Crystal	Symmetry	Case	Functional	Lattice thermal conductivity in HSE06 at 300 K in the best direction [W/(m K)]	Mean lattice thermal conductivity with one isotope of each element at 300 K by the Boltzmann equation in HSE06 [W/(m K)]	Share of the heat-carrying phonons' scattering that is by four-phonon collisions at 300 K by the Boltzmann equation in HSE06 [%]	Free path beyond which half of the heat is carried at 300 K by the Boltzmann equation in HSE06 [nm]	Lattice thermal conductivity along a at 300 K by the Boltzmann equation in HSE06 [W/(m K)]	Lattice thermal conductivity along b at 300 K by the Boltzmann equation in HSE06 [W/(m K)]
AgMg4V3O12	I-42d	temperature: 300	HSE06	2.94	2.67	7.4	23.0	2.94	2.94